Within DFT (r2SCAN), AlAuSb4O12 (P2/m, no. 10) (+1.6% (010) biaxial strain) (remark: doubtful) is found to have an electronic density of states near the Fermi level (within about 0.4 eV) of 0.089 states/eV per atom. Within DFT (r2SCAN), V2TiHfO8 (P2, no. 3) (at 4.5 GPa) is found to have an electronic density of states near the Fermi level (within about 0.4 eV) of 0.264 states/eV per atom, a spin polarization around the Fermi energy of 99.91 % and a maximum spin magnetic moment on a single atom of 1.083 μ_B. Within PBE+D3(BJ), MoWS2Te2 (Pm, no. 6) (uniaxial strain ∥ [010]: -0.8%) is found to have an electronic density of states near the Fermi level (within about 0.4 eV) of 0.323 states/eV per atom, a total energy per atom referenced to zero strain of 0.668 meV atom⁻¹ and a uniaxial tensile stress (negative in compression) of -0.979 GPa. Cu5In3O4 (C2/m, no. 12) was studied in DFT (PBE) (remark: doubtful: the average over energy may be far from the value at the Fermi level itself, and can even change the other way), where its electronic density of states near the Fermi level (within about 0.4 eV) equals 0.175 states/eV per atom. Within DFT (PBEsol), SMoO6 (P4/mbm, no. 127) is found to have an electronic density of states near the Fermi level (within about 0.4 eV) of 0.223 states/eV per atom. NiCoSi4 (C2/m, no. 12) was studied in revPBE, where its electronic density of states near the Fermi level (within about 0.4 eV) equals 0.197 states/eV per atom. Within DFT (PBEsol), Mo2SiGe3 (Pm, no. 6) (+1% (001) biaxial strain) is found to have an electronic density of states near the Fermi level (within about 0.4 eV) of 0.135 states/eV per atom, a total energy per atom referenced to zero strain of 3.269 meV atom⁻¹ and an average in-plane normal stress (+ tensile, − compressive) of 3.595 GPa. VNbTaN3 (P-6m2, no. 187) (ordered P-6m2 structure with 14% unlike-atom pairs) was studied in revPBE, where its electronic density of states near the Fermi level (within about 0.4 eV) equals 0.139 states/eV per atom.